crystal  symmetry  system  theory  remark  electronic density of states near the Fermi level (within about 0.4 eV) [states/eV per atom]
ScTaB₄  Pmmm  P(B) (site 1 of 2), with 6.25% phosphorus  DFT-PBE  -  0.197
HfPd₂  I4/mmm  neutral v(Pd), biaxially strained by +2.4% in the (001) plane, cell of 27 atoms  DFT-PBE  -  0.556
Ti₂CN  P1̄  neutral v(Ti) (next to 3 C and 3 N), 32-atom simulation cell  DFT (r2SCAN)  -  0.210
TiVSi₄  P2₁/m  -  DFT (r2SCAN)  -  0.428
MoP  P3m1  neutral Mo vacancy, under +1.2% of biaxial strain in the (0001) plane, 36-atom cell  AM05  -  0.415
β-Ti3Au  Pm-3n  neutral Ti vacancy, 32-atom cell  DFT-PBEsol  -  1.160
ordered Cs₀.₂₅K₀.₇₅  P4/mmm  -  WC  -  0.888
C15 NbCr₂  -  W(Nb), 1 in every 8 substituted  DFT-PBEsol  doubtful  1.072